Simulation summary

- γ-lithium metaaluminate, biaxially strained by -0.8% in the (001) plane: r²SCAN hole effective mass (harmonic mean over directions) 2.530 m0
- BaO6SnSrTi in No. 25: LDA (remark: doubtful) hole effective mass (harmonic mean over directions) 1.070 m0
- Y2GeSnO7 in Cm, -0.75% biaxial strain in the (010) plane: GGA-PBE (remark: doubtful) hole effective mass (harmonic mean over directions) 2.380 m0
- Li3PO4 (trilithium phosphate) in No. 139: GGA-PBE hole effective mass (harmonic mean over directions) 1.624 m0
- PbS4Zn3 in No. 156: LDA hole effective mass (harmonic mean over directions) 0.534 m0
- Sb2Te3 (antimony tritelluride) in No. 62: PBE+D3 hole effective mass (harmonic mean over directions) 0.974 m0 [lab value: Sb2Te3 (R-3m): hole mass 0.34 m_e (300 K)]
- Mg5ZnO6 in P-3m1: LDA hole effective mass (harmonic mean over directions) 1.672 m0
- O2Sc2Se in No. 139: rSCAN hole effective mass (harmonic mean over directions) 0.508 m0
- Al7As2P4Sb in No. 1, cell parameters taken from Ga7P4As2Sb: PBE+D3(BJ) hole effective mass (harmonic mean over directions) 0.355 m0
- KCuTiN2 in P-4m2, -0.5% biaxial strain in the (001) plane: LDA hole effective mass (harmonic mean over directions) 1.472 m0
- inverse spinel MgGa2O4 in Imma, -2.4% uniaxial strain along [010], other dimensions held: r²SCAN (remark: doubtful) hole effective mass (harmonic mean over directions) 0.991 m0
- O4SiSn in No. 22, under biaxial strain of -3% in the (001) plane, other dimensions fixed: GGA-PBE (remark: doubtful) hole effective mass (harmonic mean over directions) 2.159 m0